Calculated properties

fully passivated Si(100)-2×1 with one NH2 on each dimer atom along one side of the row and one H on each along the other, band of the antisymmetric C-H stretch of CH3 bonded to N (the higher in wavenumber of 2 such; 3 modes per cell) at the reacting site after the step N-H* + Hf(NEtMe)4 → N-Hf(NEtMe)3* + HNEtMe, computational cell 1.2 nm² in area / r2SCAN+rVV10 (remark: the product may have lower forms) / mean bond length ⟨r⟩ of the stretching bonds 1.095 Å / longitudinal Cartesian force constant between the bonded atoms 29.0 eV/Å²
H_i in the SiO2/Si(001) interface region under +1.5% biaxial strain, distance to interface 1 = 1.2 Å, in a-SiO2, CN(Si) = 1 at q = +1, CN(H) = 1 at q = -1 / r²SCAN (remark: one site in one model; a metastable level in HSE06; its rebonding leaves an atom further out short of a bond; the defect moves or rebonds away from this site; the H stays a proton, with its electrons on the stack's own atoms; not converged with the cell's size; its depth differs with its charge; the same calculation in HSE06 missed its lab check) / ε(0/-1) − E_VBM, Si 0.43 eV
product complex for the gas-phase protonolysis reaction Rh(CH3O)F5 + CH3OH → Rh(CH3O)2F4 + HF, in the doublet electronic state / ωB97X-D3(BJ) (remark: spin-contaminated) / r_Rh–F (bond cleaved in the reaction) 3.56 Å / Rh-F Mayer bond order (bond broken by the reaction) 0.02 / r_H–O (bond cleaved in the reaction) 2.75 Å / H-O Mayer bond order (bond broken by the reaction) 0.00 / Rh–O separation for the bond created by the reaction 1.98 Å / Mayer bond order (MBO) of the Rh–O bond created during the reaction 0.57
hydroxylated wz-ZnO(0001) with 5.6 bridging OH per nm², reaction O-H* + Zn(acac)2 → O-Zn(acac)* + Hacac (first ligand exchange), slab model with a 1.08 nm² lateral cell / rev-vdW-DF2//r2SCAN+rVV10 (remark: not checked against measurements; a bond of the adsorbed molecule has already changed; the polar slab has an unscreened field) / pre-reaction adsorption energy, negative when bound -1.68 eV